Compound & System & Functional & Remark & Quadrupole coupling constant CQ of ⁹⁹Tc [MHz] \\
\hline
α-Al2O3 & point defect Tc_Al, charge 0, spin 1, about C1 symmetry, nucleus: Tc with 6 O at 2.00 to 2.06 Å, part of the defect and with the most spin & DD-PBE0 on HSE06 geometries & not checked against measurements & -57.2 \\